Simulation summary

r²SCAN+D3(BJ)-ATM predicts that Bi substituting for Se in Mg2CdHgSe4 in I-42m (1 in 16) (remark: doubtful) has a net spin magnetisation per cell of 0.333 Bohr magnetons and a maximum site-projected spin moment of 0.109 Bohr magnetons.
DFT-PBEsol predicts that a Bi substitutional on Cr (Bi(Cr)) in C15 NbCr2 in No. 227 (1/16 substitution) has a density of states N(E) averaged over approximately E_F ± 0.4 eV of 1.017 states/eV per atom.
DFT-PBEsol predicts that ordered Ti5Ta0.5Nb0.5 in No. 12 (remark: doubtful: it relaxed to a cell whose proportions differ from the given one's by over 8%) has a longitudinal wave velocity of the polycrystalline aggregate of 5.051 km/s, a v_t (polycrystal) of 1.913 km/s and a Debye temperature Θ_D from the average sound velocity of 252.1 K.
DFT-PBEsol predicts that the (001) surface of Sc6Ru5Sn in Immm (6.8 Å film) has a density of states N(E) averaged over approximately E_F ± 0.2 eV of 1.115 states/eV per atom.
HSEsol gives the (100) surface plane of ZnTe (zinc telluride) in No. 59 (thickness t = 8.6 Å) an IP of 5.96 eV. When ZnTe (F-43m) is measured, the ionisation energy is 5.79 eV.
DFT-PBEsol predicts that a P substitutional on Zn (P(Zn)) in zinc aluminate spinel (1/8 substitution) has a net spin magnetisation per cell of 1 Bohr magnetons and a maximum site-projected spin moment of 0.299 Bohr magnetons.
HSEsol gives the (110) surface plane of MoPt in No. 51 (thickness t = 7.0 Å) a workfunction of 4.65 eV.
DFT-PBEsol predicts that a Ti substitutional on Ru (Ti(Ru)) in BiRuF6 in No. 148 (1/4 substitution) (remark: doubtful: two programs disagree under PBEsol) has a spin polarization near the Fermi level of -64.29 % and a net spin magnetisation per cell of 2 Bohr magnetons.
PET-OMat-S (machine-learned potential) predicts that Cd2Zn2S3Se in No. 42 has a bulk modulus of 57 GPa.
DFT-r2SCAN predicts that neutral Sn on the Au site (Sn(Au)) in AuSnSb in No. 216 (cell size N_atoms = 24) has a mean outward displacement of first-shell atoms from the defect site of 0.128 Å and a maximum displacement of a host atom from its unrelaxed position of 0.147 Å.
HSE06+BSE predicts that a 2D sheet of AlSCl in No. 156 (number of layers: 1) has a binding energy E_b of the lowest-energy direct exciton of 1.268 eV and a lowest bright exciton energy of 3.729 eV.
revTPSS predicts that Ag substituting for Sn in rutile SnO2 in P42/mnm (1 in 8) (remark: doubtful) has a net spin magnetisation per cell of 0.500 Bohr magnetons and a maximum site-projected spin moment of 0.160 Bohr magnetons.
DFT-PBEsol gives the neutral H interstitial (H(i)) in double perovskite LiLa2RuO6 (40-atom simulation cell, with respect to the elemental phases) (remark: not the ground state) a ΔE_f of -0.34 eV.
DFT-r2SCAN gives ZrTiZn4Al10 in P-1 a mean atomic volume of 16.4 A^3/atom.
BEEF-vdW gives a Zn substitutional on Ga (Zn(Ga)) (site 3 of 4) in CdGa5Al5O16 in No. 8 (1/5 substitution) a net spin magnetisation per cell of 0.999 Bohr magnetons and a maximum site-projected spin moment of 0.173 Bohr magnetons.
r²SCAN+rVV10 predicts that a Mn substitutional on Al (Mn(Al)) in chalcopyrite copper aluminum ditelluride (1/10 substitution) (remark: doubtful) has a substitutional energy of 0.40 eV.